- tetragonal Bi1 In1 O8 V2 [I$\bar{4}$, no. 82], 1 + 1 superlattice: HSE06 hybrid DFT absorption edge at α = 10 μm⁻¹ 3.582 eV, reflectance R at λ = 589 nm 18.24 %, refractive index at 589 nm 2.491, imaginary refractive index (589 nm) 0.000, refractive index at 193 nm 2.476, imaginary refractive index (193 nm) 1.043
- monoclinic Mn1 Pt1 S4 [C2/m, no. 12]: HSE06 hybrid DFT absorption edge at α = 10 μm⁻¹ 1.190 eV, reflectance R at λ = 589 nm 41.89 %, refractive index at 589 nm 3.687, imaginary refractive index (589 nm) 1.847, refractive index at 193 nm 1.533, imaginary refractive index (193 nm) 1.130
- tetragonal perovskite lead titanate: HSE06 hybrid DFT absorption edge at α = 10 μm⁻¹ 4.699 eV, reflectance R at λ = 589 nm 15.48 %, refractive index at 589 nm 2.297, imaginary refractive index (589 nm) 0.000, refractive index at 193 nm 2.793, imaginary refractive index (193 nm) 1.131 [experimental value: refractive index = 2.6977 (at 589 nm)]
- post-perovskite MgGeO3 [Cmcm]: GW (G₀W₀@r2SCAN) absorption edge at α = 10 μm⁻¹ 6.568 eV, reflectance R at λ = 589 nm 8.303 %, refractive index at 589 nm 1.810, imaginary refractive index (589 nm) 0.000, refractive index at 193 nm 2.058, imaginary refractive index (193 nm) 0.135 [experimental value: MgGeO3 (phase not stated): refractive index = 1.741 (at 589 nm, least principal value)]
- rhombohedral ZnCN$_{2}$ (zinc cyanamide) [R$\bar{3}$m, no. 166]: HSE06 hybrid DFT absorption edge at α = 10 μm⁻¹ 5.410 eV, reflectance R at λ = 589 nm 13.16 %, refractive index at 589 nm 2.139, imaginary refractive index (589 nm) 0.000, refractive index at 193 nm 2.496, imaginary refractive index (193 nm) 1.639
- monoclinic ordered Sc$_{0.5}$In$_{0.25}$Al$_{0.25}$N [Pm, no. 6]: LAK absorption edge at α = 10 μm⁻¹ 3.861 eV, reflectance R at λ = 589 nm 18.31 %, refractive index at 589 nm 2.496, imaginary refractive index (589 nm) 0.000, refractive index at 193 nm 2.331, imaginary refractive index (193 nm) 1.778
- orthorhombic ordered InSe$_{0.5}$S$_{0.5}$ [Pmn2$_{1}$, no. 31], 2 + 2 superlattice: HSE06 hybrid DFT absorption edge at α = 10 μm⁻¹ 2.469 eV, reflectance R at λ = 589 nm 30.45 %, refractive index at 589 nm 3.461, imaginary refractive index (589 nm) 0.062, refractive index at 193 nm 1.699, imaginary refractive index (193 nm) 2.025
- trigonal ordered Na$_{0.5}$Li$_{0.5}$ScS$_{2}$ [P3m1, no. 156], 2 + 2 superlattice: mBJ absorption edge at α = 10 μm⁻¹ 3.199 eV, reflectance R at λ = 589 nm 19.40 %, refractive index at 589 nm 2.575, imaginary refractive index (589 nm) 0.000, refractive index at 193 nm 1.348, imaginary refractive index (193 nm) 1.642